When the aqueous cleavage of the Si-O bond of Si(OH)3-OAs(OH)2 (a cluster model of arsenic-doped oxide) by HF with H3O⁺ (3 further explicit waters, etchant at 1 mol/L, its parts already together, an alternative to the lowest path found, associative path) is calculated with r2SCAN-D4/SMD//B3LYP-D4 (remark: this method missed its lab check), the Gibbs free energy barrier at 25 °C (largest rise from the reactants or any preceding minimum) is 46.4 kJ mol⁻¹.